Relaxed structures from a DFT study of Fe on B's site in BAs (F-43m)

They can include metastable forms and reference structures, such as a clean host or a free molecule. Learned potentials proposed many of the starting structures, and made any amorphous part.

A periodic cell (As108B107Fe, net moment 5 μB), relaxed in HSE06:
216
Lattice="0 14.3535 0 -14.3535 0 0 0 0 14.3535" pbc="T T T"
B -9.564 0 0
B -4.789 0 0
Fe 0 0 0
B -11.917 2.437 0.004
B -7.177 2.394 0
B -9.55 4.803 0
B -4.803 4.803 0
B 0 4.789 0
B -11.959 7.177 0
B -7.177 7.177 0
B -2.394 7.177 0
B -9.55 9.55 0
B -4.803 9.55 0
B 0 9.564 0
B -2.437 11.916 0.004
B -7.177 11.959 0
As -8.371 1.197 1.198
As -3.594 1.196 1.196
As -10.734 3.62 1.197
As -5.983 3.592 1.197
As -1.196 3.594 1.196
As -13.156 5.983 1.198
As -8.365 5.989 1.197
As -3.592 5.983 1.197
As -10.762 8.37 1.197
As -5.989 8.364 1.197
As -1.197 8.37 1.198
As -3.62 10.733 1.197
As -13.158 10.759 1.196
As -8.37 10.762 1.197
As -10.759 13.158 1.196
As -5.983 13.156 1.198
As -13.023 1.33 1.331
As -1.33 13.023 1.331
B -11.917 0.003 2.437
B -7.177 0 2.394
B -14.35 2.437 2.437
B -9.561 2.396 2.396
B -4.787 2.393 2.393
B -11.957 4.792 2.396
B -7.176 4.787 2.394
B -2.393 4.787 2.393
B -9.567 7.177 2.394
B -4.787 7.176 2.394
B 0 7.177 2.394
B -11.961 9.566 2.393
B -7.178 9.566 2.394
B -2.396 9.561 2.396
B -0.004 11.916 2.437
B -9.567 11.961 2.393
B -4.792 11.957 2.396
B -2.437 14.35 2.437
As -10.734 1.197 3.62
As -5.983 1.197 3.592
As -1.196 1.196 3.594
As -13.156 3.62 3.62
As -8.369 3.592 3.592
As -3.588 3.588 3.588
As -10.762 5.984 3.592
As -5.98 5.98 3.59
As -1.197 5.983 3.592
As -13.157 8.37 3.592
As -8.373 8.373 3.59
As -3.592 8.369 3.592
As -1.197 10.733 3.62
As -10.766 10.765 3.588
As -5.985 10.762 3.592
As -13.158 13.158 3.594
As -8.37 13.157 3.592
As -3.62 13.156 3.62
B -9.55 0 4.804
B -4.804 0 4.804
B 0 0 4.789
B -11.957 2.396 4.792
B -7.176 2.394 4.787
B -2.393 2.393 4.787
B -9.568 4.786 4.786
B -4.784 4.784 4.784
B 0 4.803 4.804
B -11.959 7.177 4.787
B -7.177 7.177 4.785
B -2.394 7.176 4.787
B 0 9.55 4.804
B -9.569 9.569 4.784
B -4.786 9.568 4.786
B -11.961 11.961 4.787
B -7.178 11.959 4.787
B -2.396 11.957 4.792
As -13.156 1.197 5.983
As -8.365 1.197 5.989
As -3.592 1.197 5.984
As -10.762 3.592 5.985
As -5.98 3.59 5.98
As -1.197 3.592 5.984
As -13.156 5.989 5.989
As -8.372 5.981 5.981
As -3.59 5.98 5.98
As -10.764 8.373 5.98
As -5.981 8.372 5.981
As -1.197 8.364 5.989
As -13.157 10.762 5.984
As -8.373 10.763 5.98
As -3.592 10.762 5.985
As -10.762 13.157 5.984
As -5.989 13.156 5.989
As -1.197 13.156 5.983
B -11.959 0 7.177
B -7.177 0 7.177
B -2.394 0 7.177
B -9.567 2.394 7.178
B -4.787 2.394 7.176
B 0 2.394 7.177
B -11.959 4.787 7.178
B -7.177 4.785 7.177
B -2.394 4.787 7.176
B -9.568 7.177 7.177
B -4.785 7.177 7.177
B 0 7.177 7.177
B -11.959 9.566 7.176
B -7.177 9.568 7.177
B -2.394 9.566 7.178
B -9.567 11.959 7.176
B -4.787 11.959 7.178
B 0 11.959 7.177
As -10.762 1.197 8.37
As -5.989 1.197 8.365
As -1.197 1.197 8.371
As -13.157 3.592 8.37
As -8.373 3.59 8.373
As -3.592 3.592 8.369
As -10.764 5.98 8.373
As -5.981 5.981 8.372
As -1.197 5.989 8.365
As -13.156 8.364 8.365
As -8.372 8.372 8.372
As -3.59 8.373 8.373
As -10.762 10.762 8.369
As -5.98 10.763 8.373
As -1.197 10.762 8.37
As -13.156 13.156 8.371
As -8.365 13.156 8.365
As -3.592 13.157 8.37
B -9.55 0 9.55
B -4.803 0 9.55
B 0 0 9.565
B -11.961 2.393 9.567
B -7.178 2.394 9.567
B -2.396 2.396 9.562
B -9.569 4.784 9.569
B -4.786 4.786 9.568
B 0 4.803 9.55
B -11.959 7.176 9.567
B -7.177 7.177 9.568
B -2.394 7.177 9.567
B 0 9.55 9.55
B -9.568 9.568 9.568
B -4.784 9.569 9.569
B -11.957 11.957 9.562
B -7.176 11.959 9.567
B -2.393 11.961 9.567
As -3.62 1.197 10.734
As -1.197 3.62 10.734
As -13.156 10.733 10.734
As -10.734 13.156 10.734
As -13.158 1.196 10.76
As -8.37 1.197 10.762
As -10.766 3.588 10.766
As -5.985 3.592 10.762
As -13.157 5.983 10.762
As -8.373 5.98 10.764
As -3.592 5.984 10.762
As -10.762 8.369 10.762
As -5.98 8.373 10.764
As -1.197 8.37 10.762
As -8.369 10.762 10.762
As -3.588 10.765 10.766
As -5.983 13.157 10.762
As -1.196 13.158 10.76
B -2.437 0.003 11.917
B -0.004 2.437 11.917
B -14.35 11.916 11.917
B -11.917 14.35 11.917
B -7.177 0 11.96
B -9.566 2.393 11.961
B -4.792 2.396 11.958
B -11.961 4.787 11.961
B -7.178 4.787 11.959
B -2.396 4.792 11.958
B -9.567 7.176 11.959
B -4.787 7.177 11.959
B 0 7.177 11.96
B -11.957 9.561 11.958
B -7.176 9.566 11.959
B -2.393 9.566 11.961
B -9.561 11.957 11.958
B -4.787 11.961 11.961
As -1.33 1.33 13.023
As -13.023 13.023 13.023
As -10.759 1.196 13.158
As -5.983 1.197 13.156
As -13.158 3.594 13.158
As -8.37 3.592 13.157
As -3.62 3.62 13.156
As -10.762 5.983 13.157
As -5.989 5.989 13.156
As -1.197 5.983 13.156
As -13.156 8.37 13.156
As -8.365 8.364 13.156
As -3.592 8.37 13.157
As -10.734 10.733 13.156
As -5.983 10.762 13.157
As -1.196 10.759 13.158
As -8.371 13.156 13.156
As -3.594 13.158 13.158
B -2.437 2.437 14.35
B -11.917 11.916 14.35

A periodic cell (As108B107Fe, charge -1, net moment 4 μB), relaxed in HSE06:
216
Lattice="0 14.3535 0 -14.3535 0 0 0 0 14.3535" pbc="T T T"
B -9.569 0 0
B -4.785 0 0
Fe 0 0 0
B -11.916 2.442 0.017
B -7.177 2.393 0
B -9.547 4.807 0.002
B 0 4.788 0
B -11.96 7.177 0
B -7.177 7.177 0
B -2.394 7.177 0
B -4.806 9.547 0.003
B 0 9.566 0
B -2.437 11.912 0.017
B -7.177 11.961 0
As -8.373 1.197 1.196
As -3.584 1.196 1.191
As -10.732 3.623 1.194
As -5.982 3.591 1.196
As -1.195 3.59 1.194
As -13.156 5.982 1.197
As -8.363 5.99 1.196
As -3.592 5.983 1.196
As -10.762 8.371 1.196
As -5.991 8.364 1.196
As -1.197 8.372 1.197
As -3.621 10.731 1.194
As -13.159 10.764 1.194
As -8.372 10.763 1.196
As -10.769 13.158 1.191
As -5.981 13.157 1.196
As -13.036 1.326 1.317
As -1.318 13.027 1.317
B -11.923 0.014 2.43
B -7.177 0 2.393
B -14.336 2.442 2.437
B -9.563 2.397 2.396
B -4.783 2.39 2.389
B -11.956 4.793 2.397
B -7.176 4.786 2.394
B -2.39 4.786 2.39
B -9.566 7.178 2.394
B -4.787 7.176 2.394
B 0 7.177 2.394
B -11.963 9.568 2.39
B -7.178 9.568 2.394
B -2.397 9.56 2.397
B -0.018 11.912 2.437
B -9.57 11.964 2.389
B -4.791 11.957 2.396
B -2.431 14.34 2.43
As -10.737 1.194 3.616
As -5.982 1.196 3.59
As -1.192 1.196 3.584
As -13.159 3.623 3.621
As -8.37 3.591 3.591
As -3.586 3.586 3.586
As -10.762 5.985 3.591
As -5.98 5.979 3.589
As -1.196 5.983 3.592
As -13.157 8.371 3.592
As -8.374 8.375 3.589
As -3.592 8.369 3.591
As -1.195 10.731 3.621
As -10.768 10.768 3.586
As -5.984 10.763 3.591
As -13.162 13.158 3.584
As -8.372 13.158 3.59
As -3.617 13.16 3.616
B -9.55 0.003 4.803
B 0 0 4.784
B -11.958 2.397 4.79
B -7.175 2.394 4.786
B -2.389 2.39 4.783
B -14.351 4.806 4.806
B -9.568 4.785 4.785
B -4.783 4.783 4.783
B -11.959 7.178 4.787
B -7.177 7.177 4.785
B -2.394 7.176 4.787
B -0.003 9.547 4.806
B -9.57 9.571 4.783
B -4.786 9.568 4.785
B -11.965 11.964 4.783
B -7.178 11.96 4.786
B -2.396 11.957 4.79
B -4.803 14.351 4.803
As -13.157 1.197 5.98
As -8.365 1.197 5.989
As -3.59 1.196 5.981
As -10.763 3.591 5.984
As -5.98 3.589 5.979
As -1.196 3.591 5.982
As -13.157 5.99 5.99
As -8.372 5.981 5.981
As -3.59 5.979 5.98
As -10.764 8.375 5.98
As -5.981 8.373 5.981
As -1.197 8.364 5.99
As -13.158 10.763 5.982
As -8.374 10.765 5.979
As -3.591 10.763 5.984
As -10.763 13.158 5.981
As -5.989 13.157 5.989
As -1.197 13.157 5.98
B -11.96 0 7.177
B -7.177 0 7.177
B -2.393 0 7.177
B -9.567 2.394 7.178
B -4.786 2.394 7.175
B 0 2.393 7.177
B -11.96 4.786 7.178
B -7.177 4.785 7.177
B -2.394 4.786 7.175
B -9.569 7.177 7.177
B -4.785 7.177 7.177
B 0 7.177 7.177
B -11.96 9.568 7.175
B -7.177 9.569 7.177
B -2.394 9.568 7.178
B -9.567 11.96 7.175
B -4.786 11.96 7.178
B 0 11.961 7.177
As -10.763 1.196 8.372
As -5.989 1.197 8.364
As -1.197 1.197 8.373
As -13.158 3.591 8.371
As -8.374 3.589 8.374
As -3.591 3.591 8.369
As -10.764 5.979 8.373
As -5.981 5.981 8.372
As -1.197 5.99 8.363
As -13.157 8.364 8.363
As -8.372 8.373 8.372
As -3.59 8.375 8.373
As -10.763 10.763 8.369
As -5.98 10.765 8.374
As -1.196 10.763 8.371
As -13.157 13.157 8.373
As -8.365 13.157 8.364
As -3.59 13.158 8.372
B -0.003 4.806 9.547
B -14.351 9.547 9.547
B -4.803 0.003 9.55
B 0 0 9.569
B -11.965 2.39 9.57
B -7.178 2.394 9.567
B -2.396 2.397 9.563
B -9.57 4.783 9.57
B -4.786 4.785 9.568
B -11.959 7.176 9.566
B -7.177 7.177 9.568
B -2.394 7.178 9.566
B -9.568 9.568 9.568
B -4.783 9.571 9.57
B -11.958 11.957 9.563
B -7.175 11.96 9.567
B -2.389 11.964 9.57
B -9.55 14.351 9.55
As -3.617 1.194 10.737
As -1.195 3.623 10.732
As -13.159 10.731 10.732
As -10.737 13.16 10.737
As -13.162 1.196 10.769
As -8.372 1.196 10.763
As -10.768 3.586 10.767
As -5.984 3.591 10.762
As -13.157 5.983 10.761
As -8.374 5.979 10.764
As -3.592 5.985 10.762
As -10.762 8.369 10.762
As -5.98 8.375 10.764
As -1.196 8.371 10.761
As -8.37 10.763 10.762
As -3.586 10.768 10.767
As -5.982 13.158 10.763
As -1.192 13.158 10.769
B -2.431 0.014 11.923
B -0.018 2.442 11.916
B -14.336 11.912 11.916
B -11.923 14.34 11.923
B -7.177 0 11.96
B -9.57 2.39 11.964
B -4.791 2.397 11.957
B -11.963 4.786 11.963
B -7.178 4.786 11.959
B -2.397 4.793 11.956
B -9.566 7.176 11.959
B -4.787 7.178 11.959
B 0 7.177 11.959
B -11.956 9.56 11.956
B -7.176 9.568 11.96
B -2.39 9.568 11.963
B -9.563 11.957 11.957
B -4.783 11.964 11.964
As -1.318 1.327 13.036
As -13.036 13.027 13.036
As -10.769 1.196 13.162
As -5.981 1.197 13.157
As -13.159 3.59 13.159
As -8.372 3.591 13.157
As -3.621 3.623 13.159
As -10.762 5.983 13.157
As -5.991 5.99 13.157
As -1.197 5.982 13.156
As -13.156 8.372 13.156
As -8.363 8.364 13.157
As -3.592 8.371 13.157
As -10.732 10.731 13.159
As -5.982 10.763 13.157
As -1.195 10.764 13.159
As -8.373 13.157 13.157
As -3.584 13.158 13.162
B -2.437 2.442 14.336
B -11.916 11.912 14.336
B -4.806 4.807 14.351
B -9.547 9.547 14.351
